Calculated properties

Task: estimate the r²SCAN+rVV10 result for P3112 V6C5(0001) on P63/mmc WS2(0001).
Answer: d_min (film–substrate) 1.66 Å and interface dipole 1.05 eV

Q: What does r²SCAN+rVV10 give for Ti2GaN(10-10)/InGaO3(0001)?
A: The d_min (film–substrate) is 1.86 Å and the interface dipole is -0.19 eV.

Q: What does r²SCAN+rVV10 give for P6/mmm YCu5(0001) on P-4m2 InGaSb2(100) [zincblende (110)]?
A: The d_min (film–substrate) is 2.35 Å and the interface dipole is 0.01 eV.

Q: What does r²SCAN+rVV10 give for Ag2F(01-11)/HfSiO4(100)?
A: The d_min (film–substrate) is 2.04 Å and the interface dipole is -0.73 eV.

Q: What does r²SCAN+rVV10 give for WN(10-10)/ZnCl2(010)?
A: The d_min (film–substrate) is 2.05 Å and the interface dipole is -1.26 eV.

Task: estimate the r²SCAN+rVV10 result for In(001)/CuBSe2(103).
Answer: d_min (film–substrate) 2.58 Å and interface dipole -0.37 eV

Task: estimate the r²SCAN+rVV10 result for CoPt(101)/hexagonal MoS2(0001).
Answer: d_min (film–substrate) 2.35 Å and interface dipole 0.16 eV

Task: estimate the r²SCAN+rVV10 result for P43212 Y2Ge2O7(001) on P-4m2 HgCdTe2(001) [zincblende (100)].
Answer: d_min (film–substrate) 2.35 Å

Q: What does r²SCAN+rVV10 give for Pnma ZrGe(010) on P-31m SrSb2O6(10-11)?
A: The d_min (film–substrate) is 1.85 Å and the interface dipole is -0.72 eV.

Q: What does r²SCAN+rVV10 give for NiGe(101)/GeF2(100)?
A: The d_min (film–substrate) is 2.10 Å and the interface dipole is -0.01 eV.

Task: estimate the r²SCAN+rVV10 result for I41md TaP(101) on F-43m InAs(110).
Answer: d_min (film–substrate) 2.63 Å and interface dipole 0.23 eV

Task: estimate the r²SCAN+rVV10 result for In(101)/Sb2Te2Se(0001).
Answer: d_min (film–substrate) 3.21 Å and interface dipole -0.26 eV